Calculated properties

cubic GaP (space group Pa-3) by PBE => lattice parameter a 6.745 Å, ρ 4.359 g/cm³, nearest-neighbor distance averaged over all atoms 2.341 Å, min. NN distance for Ga 2.341 Å [lab value: GaP (F-43m): density 4.1297 g/cm³ (single crystal, 300 K)]